Simulation summary

Compound  Symmetry  Functional  Result
calcium nickel silicide Ca<sub>2</sub>Ni<sub>5</sub>Si<sub>4</sub>  Fmmm  r2SCAN  average Bader volume of Ca 13.0 Å³; average Bader volume of Ni 15.3 Å³; average Bader volume of Si 15.4 Å³
intermetallic VRu<sub>2</sub>Zn  Fm-3m  r2SCAN  average Bader volume of V 9.2 Å³; average Bader volume of Ru 16.6 Å³; average Bader volume of Zn 10.6 Å³
AuSn  Pnma  r2SCAN  average Bader volume of Au 23.5 Å³; average Bader volume of Sn 20.5 Å³
potassium sodium cobalt chloride KNaCo<sub>2</sub>Cl<sub>6</sub>  C2/c  r²SCAN+U+rVV10  average Bader volume of K 21.0 Å³; average Bader volume of Na 9.7 Å³; average Bader volume of Co 13.1 Å³; average Bader volume of Cl 35.0 Å³